Computed values

A Si dangling bond (backed by three Si, a model of the Pb1 centre) with B in place of the Si near the interface of SiO2 on Si(001) (0.7 Å into the Si from interface 2) was studied in HSE (remark: one site in one model; shallow levels aren't counted), where its equilibrium charge state at EF = E_VBM of Si equals 0.00 e and its stable charge state at the Si CBM equals -1 e.